DFT-PBEsol gives AuAg2SiSe4 (100) (I-42m, no. 121) (8.7 Å slab) a vacuum work function of 5.7 eV.